formula  space group  system  theory  remark  result
dissociation of SiCl3N(C(CH3)(NCH3))(CH3)* into SiCl2N(C(CH3)(NCH3))(CH3)* and Cl* on Si-terminated NiSi2(111)  -  -  RPBE//rev-vdW-DF2  a lower, chelated state may have been missed; the saddle is mainly another motion than the bond's breaking; the reactant is unbound in this method, so this means little  ETS − EIS, with the adsorbed reactant as initial state 0.46 eV
gaseous RuO3⁻  -  anion of: ruthenium trioxide  ωB97M-V//ωB97X-D3(BJ)  -  lowest-energy spin multiplicity 2
SiO2 (amorphous)  -  reaction Si-O + NH3 → Si-NH2 + H-O of one molecule with one Si-O bond, scission of a representative 1.63 Å bond, with 4 O around the attacked silicon and 2 Si subtending 125° at the leaving oxygen  transition-state theory on r²SCAN+rVV10  not checked against measurements; a learned potential made the glass; may be several orders of magnitude too high; rough, as the saddle's unstable mode wasn't resolved; no tunnelling or back reaction  log10 of the rate constant in s⁻¹ from the pre-reaction complex at 25 °C -23.6; log₁₀ k_eff (effective rate per bond in s⁻¹, equilibrium with 1 bar gas, 25 °C) -26.0
2H-WSe2  P63/mmc  Ti on W's site, with the pure elements as reservoirs  HSE  a lower state may be missing; a hybrid suits this metal reservoir poorly; not checked against measurements  formation energy (charge 0, Fermi level at VBM) -0.81 eV
gas-phase dissociative ionization e⁻ + Si(OMe)2(OEt) → Si(OMe)2 + OEt⁺ (rearranged) + 2 e⁻  -  -  PBE0-D3(BJ)//ωB97X-D3(BJ)  not checked against measurements  0 K thermochemical threshold energy 9.15 eV
gas-phase DEA reaction TeO2Cl2 + e⁻ → TeO2Cl + Cl⁻  -  -  B2GP-PLYP-D3(BJ)//ωB97X-D3(BJ)  not checked against measurements  0 K thermochemical threshold energy -1.20 eV
melt-quenched amorphous InGaZnO4 (quench rate 3 K/ps)  -  O atom (bonded to 2 In and 2 Zn; 3.62 Å from the defect) at interstitial H (charge -1; as H on metal; nearest metals Ga at 1.6 Å, Zn at 2.0 Å, Ga at 2.7 Å, Ga at 2.8 Å and Zn at 3.0 Å)  LAK on r²SCAN geometries  such values missed their lab check; a learned potential made the glass; usually not the lowest form at this charge  ¹⁷O quadrupolar coupling constant C_Q -2.19 MHz
gaseous GeEt4  -  name: tetraethylgermane  binary-encounter-Bethe (BEB) theory on Hartree-Fock orbitals with an ωB97M-V threshold  not checked against measurements  electron-impact total ionization cross section (TICS) at 70 eV 26.3 Å²; electron-impact total ionization cross section (TICS) at 100 eV 25.3 Å²; electron-impact total ionization cross section (TICS) at 200 eV 19.7 Å²; electron-impact total ionization cross section (TICS) at 500 eV 11.4 Å²; electron-impact total ionization cross section (TICS) at 1000 eV 6.85 Å²
the reaction SiH* → H* + Si* on Mo(110) precovered with 10.7 O per nm²  -  1.12 nm² cell  optB88-vdW//rev-vdW-DF2  the same calculation in rev-vdW-DF2 missed its lab check on clean surfaces' barriers; the layer has a lower arrangement that the search missed; the barrier may be far too high, as the path may not begin at the reactant's lowest pose; the layer rearranges into a higher form than its reference, and a lower one may exist; the saddle is mainly another motion than the bond's breaking  ETS − EIS, with the adsorbed reactant as initial state 0.58 eV; ETS(covered) − ETS(clean), both relative to the gas phase 0.74 eV
amorphous In-Ga-Zn-O (In:Ga:Zn = 1:2:1)  -  In atom (neighbours O at 2.10, 2.21, 2.28 and 2.46 Å; nearest metal Ga at 2.87 Å; 2.55 Å from the defect) with the most spin in its sphere at an O vacancy holding one H (charge 0; as H on metal; the missing O was bonded to 1 In and 2 Ga; nearest metals Ga at 1.9 Å, In at 2.6 Å, Ga at 2.7 Å, In at 3.0 Å and In at 3.6 Å)  r²SCAN  a learned potential made the glass; this form is never the stable one in HSE06  Ns↑ − Ns↓ in the atom's PAW sphere 0.231 electrons; p spin population ρp inside the atom's PAW sphere 0.094 electrons; nd↑ − nd↓ in the atom's PAW sphere -0.005 electrons
monoclinic hafnium dioxide  No. 14  Se-on-O substitution, defect charge 0, O site with CN = 3, host d(O–Hf) = 2.04–2.14 Å  r²SCAN  -  O Bader charge (one atom, 3.9 Å from the defect center) -1.34 e; O Bader charge (one atom, 4.1 Å from the defect center) -1.34 e; O Bader charge (one atom, 4.3 Å from the defect center) -1.33 e; O Bader charge (one atom, 4.4 Å from the defect center) -1.34 e
hexagonal LuRhSn  No. 189  at the r2SCAN equilibrium geometry  HSE06 + Boltzmann transport with a constant mean free path  not checked against measurements  transverse orbital magnetoresistance Δρ/ρ at Bλ = 100 T nm (averaged over three axes) 0.97 %; transverse orbital magnetoresistance Δρ/ρ at Bλ = 1000 T nm (averaged over three axes) 22 %; longitudinal orbital MR ratio [ρ(B) − ρ(0)]/ρ(0) at Bℓ = 100 T nm, three-axis mean 0.33 %; longitudinal orbital MR ratio [ρ(B) − ρ(0)]/ρ(0) at Bℓ = 1000 T nm, three-axis mean 6.4 %
SiO2 on Si(001) (model 4)  -  Si dangling bond (backed by three Si, a model of the Pb1 centre) near the interface, 0.8 Å into the Si from interface 2  HSE  one site in one model; this method missed its lab check  Fermi-contact term A_iso for Si-29, atom of highest spin density, q = 0 -320.5 MHz
decomposition of adsorbed SiCl2N(C(CH3)(NCH3))(CH3) to adsorbed SiClN(C(CH3)(NCH3))(CH3) and an adsorbed chlorine atom on the silicon-terminated (011) surface of IrSi (indexed with b < a < c)  -  -  rev-vdW-DF2  -  dTS(Si-Cl), breaking bond 2.33 Å; imaginary frequency of the transition state (magnitude, rigid slab) 35 cm-1; q_Bader(ads) at the TS 0.02 e; ZPE difference between transition state and initial state -0.01 eV
MFM capacitor at V = 0 (film: Pca21 Hf0.5Zr0.5O2 (001), both electrodes: IrO2 (100) with O termination)  -  4 cation planes thick, ordered alloy, rutile IrO2 strained to fit the film, abrupt single-domain model, polarization counted from cubic fluorite, polarity named as it started, at the interface that the polarization points away from  r²SCAN+rVV10  not checked against measurements; the film distorted out of its phase; the film reconstructed here  out-of-plane separation Δz between the film's outermost cations and the electrode's terminating plane 1.63 Å; Δz_buckling (first electrode layer) 0.36 Å; Bader charge per unit area of the electrode half nearer the interface -1.31 e/nm²; mean O Bader charge (outermost O sites of the film) -1.11 e; maximum vertical offset Δz of the film's O from its outermost cations (positive toward the electrode) 1.42 Å
TiN(100) slab with N/Ti termination and a N(CH3)2 adsorbate layer  -  surface cell area 1.07 nm²  r²SCAN+rVV10//rev-vdW-DF2  not checked against measurements; a forced packing, past saturation  ΔEf per adsorbate at θ = 6.5 nm⁻² (ref. CH4(g), NH3(g), H2(g)) 1.99 eV